formula & case & functional & remark & result \\
\hline
bare Ru(0001) surface & reaction Hf(NMe2)4 → Hf(NMe2)3* + NMe2* (Hf(NMe2)4 = tetrakis(dimethylamido)hafnium) at a full inhibitor layer of benzaldehyde (bound by benzaldehyde → C7H5O* + ½ H2; 2.5 per nm²), less one molecule per cell,, 1.57 nm² periodic slab, gas held at 10 Pa & transition-state theory on optB88-vdW//r²SCAN+rVV10 & not checked against measurements; the inhibitors move aside, over an unknown barrier; with estimated vibrations & log10 of the net rate per site in s⁻¹, ignoring competing reactions (150 °C) -10.2; log10 of the net rate per site in s⁻¹, ignoring competing reactions (250 °C) -9.5; log10 of the net rate per site in s⁻¹, ignoring competing reactions (350 °C) -9.0 \\
Mo substituting for Si at the metastable form of the coincidence interface of tetragonal MoSi2(110) with O-terminated α-quartz SiO2(0001) & one antisite atom per 1.59 nm², matched at 9:7 surface cells, rotated by 19°, SiO2 strained by 4.4% and 4% & RPBE & the same calculation in r2SCAN missed its lab check; an idealized interface, with no sites tried inside the SiO2; the partner has distorted; the clean interface may be only metastable; the conductor would break within itself first; the fracture surfaces are metastable; the bare oxygen-rich face may have a lower form & Rice-Wang change in the work of separation per antisite atom (negative if embrittling) (antisite atom on the MoSi2 fracture surface) -0.09 eV \\
a-InGaO (In:Ga = 3:1) & In atom (bonded to 6 O; 3.88 Å from the defect) at interstitial H (charge -1; as a hydroxyl; nearest metals In at 2.6 Å, In at 2.8 Å, In at 2.8 Å, In at 2.9 Å and Ga at 3.0 Å) & HSE06 on r²SCAN geometries & such values missed their lab check, which had only other elements; a learned potential made the glass; the structure isn't a minimum in HSE06; it may ionize in a larger cell; metals trap two of the electrons, and in HSE06 such forms are almost never as stable as charge +1; includes a lasting rearrangement of the glass; the sign means little, as η is near 1 & quadrupole coupling C_Q of ¹¹⁵In 119 MHz \\
oxidative addition reaction CuI + H$_2$ → CuH$_2$I in the gas phase & - & ωB97X-D3(BJ) & - & Hirshfeld charge on the Cu in the first reactant 0.36 e; H-H distance (reacting bond in the second reactant) 0.76 Å; H-H Mayer bond order (reacting bond in the second reactant) 1.00 \\